Task: estimate the EAM (force field) result for Co2Ni3Pd3 (No. 10) (+2% uniaxial strain along [010]).
Answer: mean atomic volume 12.7 Å³/atom

Task: estimate the GGA-PBEsol result for Cu6Ge (No. 166) (at 6 GPa).
Answer: mean atomic volume 11.5 Å³/atom

Q: What does r²SCAN give for ordered Hf0.5Zr0.5CuGa (No. 187) (P-6m2 order with 25% unlike pairs)?
A: The mean atomic volume is 16.3 Å³/atom.

Q: What does GFN1-xTB (tight binding) give for Ti3S4SeTe (No. 156) (at 8 GPa)?
A: The mean atomic volume is 15.9 Å³/atom.